First-principles data

Formula	Case	Functional	Remark	Result
cubic GaP	Ag dopant on a Ga site, defect charge of -2	r²SCAN	such values missed their lab check, which had only other elements; one k-point can split like atoms by about 0.3 eV	initial-state P 2p binding-energy shift from the perfect crystal (mean over 4 atoms 2.4 Å from the defect's centre) -1.16 eV; initial-state Ga 2p binding-energy shift from the perfect crystal (mean over 11 atoms 3.8 Å from the defect's centre) -0.71 eV
zinc blende InP	complex formed by antisite P on the In sublattice and antisite P on the In sublattice, defect charge of 0	r²SCAN	such values missed their lab check, which had only other elements; one k-point can split like atoms by about 0.3 eV	initial-state P 2p binding-energy shift from the perfect crystal (one atom 4.7 Å from the defect's centre) -0.11 eV; initial-state In 3d binding-energy shift from the perfect crystal (one atom 4.8 Å from the defect's centre) -0.12 eV; initial-state P 2p binding-energy shift from the perfect crystal (one atom 5.0 Å from the defect's centre) 0.59 eV; initial-state P 2p binding-energy shift from the perfect crystal (one atom 5.4 Å from the defect's centre) -0.10 eV